Compound	Space group	Theory	Remark	Result
Cr3Ti2Ge	P63/mmc, no. 194	DFT-r2SCAN	-	G 73 GPa; E-modulus 182 GPa
Dy on InAlP2(110)	-	r2SCAN with HSE06 band edges	this method failed a lab check: a barrier's change between two contacts on one III–V crystal; this method failed a lab check: a barrier's change between two nitrides or other such compounds on Si or Ge; 4f levels left out	electron barrier height 0.650 eV; hole barrier height 1.58 eV